First-principles data

Ni9Sn2Sb (I4/mmm), uniaxial [100] strain of -3%; GGA-PBE (remark: doubtful: the average over energy may be far from the value at the Fermi level itself, and can even change the other way); near-Fermi-level density of states (DOS, window half-width ≈ 0.4 eV) 0.860 states/eV per atom
HfZr2Ta3N6 (Pmm2), +1% biaxial (010) strain at constant perpendicular cell length; r2SCAN+SOC; near-Fermi-level density of states (DOS, window half-width ≈ 0.4 eV) 0.349 states/eV per atom
Mn3PtO (P-4m2), -0.8% uniaxial strain along [110]; GGA-PBEsol; near-Fermi-level density of states (DOS, window half-width ≈ 0.4 eV) 0.938 states/eV per atom; max. atomic spin moment m_s 2.723 μB; strain energy 0.475 meV atom⁻¹; uniaxial normal stress (compression negative) -1.528 GPa
rhombohedral Bi (R-3m); PBE+rVV10L (remark: doubtful); near-Fermi-level density of states (DOS, window half-width ≈ 0.4 eV) 0.173 states/eV per atom
AgCu5Sn2 (Pm), +2% (100) biaxial strain; optB88-vdW; near-Fermi-level density of states (DOS, window half-width ≈ 0.4 eV) 0.258 states/eV per atom
MoSeO4 (P2/m), at 7.5 GPa; MS2; near-Fermi-level density of states (DOS, window half-width ≈ 0.4 eV) 0.262 states/eV per atom; max. atomic spin moment m_s 1.278 μB
HfTi2VSi8 (Pm); GGA-PBEsol; near-Fermi-level density of states (DOS, window half-width ≈ 0.4 eV) 0.414 states/eV per atom
β-Fe2PO5 (I41/amd), -0.5% uniaxial strain along [110]; r2SCAN meta-GGA (remark: doubtful: the result may have an error that comes from the set-up or the analysis); near-Fermi-level density of states (DOS, window half-width ≈ 0.4 eV) 0.127 states/eV per atom
WCo2Al (Fm-3m), in the ferromagnetic phase; SCAN (remark: doubtful); near-Fermi-level density of states (DOS, window half-width ≈ 0.4 eV) 0.402 states/eV per atom; spin polarization near E_F 76.22 %
Mo6SnS8 Chevrel phase, uniaxial [0001] strain of -1.6%; GGA-PBEsol (remark: doubtful); near-Fermi-level density of states (DOS, window half-width ≈ 0.4 eV) 0.481 states/eV per atom
Ta7WC6Si2 (Cm), +0.8% uniaxial strain along [001]; GGA-PBEsol; near-Fermi-level density of states (DOS, window half-width ≈ 0.4 eV) 0.385 states/eV per atom
CsCd13 (Fm-3c); revPBE+D3 (remark: doubtful); near-Fermi-level density of states (DOS, window half-width ≈ 0.4 eV) 0.272 states/eV per atom
Cu2CoSnSe4 (Fmm2); DFT-LDA; near-Fermi-level density of states (DOS, window half-width ≈ 0.4 eV) 0.603 states/eV per atom; max. atomic spin moment m_s 1.263 μB
TiW2NbO8 (Pmmm), uniaxial [010] strain of +3%; rSCAN; near-Fermi-level density of states (DOS, window half-width ≈ 0.4 eV) 0.449 states/eV per atom
WReO6 (Cmmm); GGA-PBE; near-Fermi-level density of states (DOS, window half-width ≈ 0.4 eV) 0.216 states/eV per atom
TaSi5C5Sn (Cm); GGA-PBE; near-Fermi-level density of states (DOS, window half-width ≈ 0.4 eV) 0.179 states/eV per atom